First-principles data

Formula	Space group	Method	Formation energy [eV/atom]
F6MnSc	C2/c, No. 15	r²SCAN+U	-3.50
Sr3BiN	Pm-3m	r²SCAN+rVV10	-1.11